Calculated properties

[PBE] AgNa3Br4 [Pm-3m, No. 221]: average volume per atom = 26.6 Å^3/atom
[PBE+SOC] HgF2 [Fm-3m], at 3 GPa: average electron effective mass = 0.28 m₀